Calculated properties

## amorphous InGaZnO_x (In/Ga/Zn molar ratio 2/2/1), O atom (bonded to 2 In, 1 Ga and 1 Zn; 3.88 Å from the defect) at interstitial H (charge +1; as a hydroxyl; nearest metals Ga at 2.3 Å, Ga at 2.5 Å, Ga at 2.6 Å, In at 2.7 Å and In at 3.5 Å)
LAK on r2SCAN geometries results
remark: such values missed their lab check; a learned potential made the glass; includes a lasting rearrangement of the glass
C_Q (e²qQ/h) of ¹⁷O: -2.71 MHz

## amorphous In-Ga-Zn oxide (In:Ga:Zn = 1:3:2), O atom (bonded to 3 Ga and 1 Zn at 1.94 to 2.07 Å), defect-free, quenched sample 3
LAK on r2SCAN geometries results
remark: such values missed their lab check; a learned potential made the glass
C_Q (e²qQ/h) of ¹⁷O: -1.83 MHz

## In$_{2}$O$_{3}$ in the amorphous phase, O atom (bonded to 3 In at 2.05 to 2.09 Å), pristine structure from quench run 1
r2SCAN with semicore states results
remark: such values missed their lab check; a learned potential made the glass
C_Q (e²qQ/h) of ¹⁷O: 5.19 MHz

## low-density a-InGaZnO$_{4}$ model with ρ = 5.24 g·cm⁻³, O atom (bonded to 1 In and 2 Ga; to 2 In and 2 Ga without the defect; 2.92 Å from the defect) at an O vacancy holding two H (charge +2; as one H on metal and a hydroxyl; the missing O was bonded to 2 In and 2 Zn; nearest metals Zn at 1.9 Å, Zn at 2.0 Å, In at 2.3 Å, In at 2.7 Å and Ga at 3.5 Å)
HSE06 on r2SCAN geometries results
remark: such values missed their lab check; a learned potential made the glass
C_Q (e²qQ/h) of ¹⁷O: -2.57 MHz

## Ga$_{2}$O$_{3}$ in the amorphous phase, O atom (bonded to 3 Ga; 3.03 Å from the defect) at an O vacancy (charge 0; the missing O was bonded to 3 Ga; nearest metals Ga at 1.6 Å, Ga at 1.6 Å, Ga at 1.9 Å, Ga at 3.4 Å and Ga at 3.5 Å)
LAK on r2SCAN geometries results
remark: such values missed their lab check; a learned potential made the glass
C_Q (e²qQ/h) of ¹⁷O: 4.68 MHz

## amorphous InGaZnO_x (In/Ga/Zn molar ratio 5/1/3), O atom (bonded to 1 In, 1 Ga and 2 Zn at 1.93 to 2.17 Å), pristine structure from quench run 4
LAK on r2SCAN geometries results
remark: such values missed their lab check; a learned potential made the glass
C_Q (e²qQ/h) of ¹⁷O: 1.96 MHz

## amorphous In-Zn-O with In:Zn = 1:5, O atom (bonded to 1 In and 3 Zn; 3.44 Å from the defect) at an O vacancy (charge 0; the missing O was bonded to 1 In and 4 Zn; nearest metals Zn at 1.7 Å, Zn at 1.7 Å, In at 2.3 Å, Zn at 2.3 Å and Zn at 2.4 Å)
HSE06 on r2SCAN geometries results
remark: such values missed their lab check; a learned potential made the glass; it may ionize in a larger cell
C_Q (e²qQ/h) of ¹⁷O: 1.52 MHz

## amorphous InGaZnO_x (In/Ga/Zn molar ratio 2/1/2), O atom (bonded to 1 In, 2 Ga and 1 Zn; 2.86 Å from the defect) at an O vacancy (charge 0; the missing O was bonded to 2 Ga and 1 Zn; nearest metals Ga at 1.4 Å, Ga at 1.7 Å, Zn at 2.0 Å, Zn at 3.0 Å and In at 3.2 Å)
r2SCAN results
remark: such values missed their lab check; a learned potential made the glass
C_Q (e²qQ/h) of ¹⁷O: 3.89 MHz
EFG tensor asymmetry: 0.29